Simulation summary

At the HSE06@PBE level, TaLi2SbO6 in No. 146 shows a theoretical minimum direct band gap of 5.392 eV. At the MACE-MPA-0 (machine-learned potential) level, NbHfPb2O6 in No. 123 (remark: without LO-TO splitting) shows an ω_max(Γ) of 647 cm^-1. At the DFT (PBE) level, NiCo3Si2 in No. 38 (using the Co3NiAl2 cell parameters) shows a theoretical energy gap of 0.00 eV. According to LDA (VWN), MoTiSe4 in No. 187 (external pressure of 6 GPa) has a density of states at the Fermi energy of 0.282 states/eV per atom.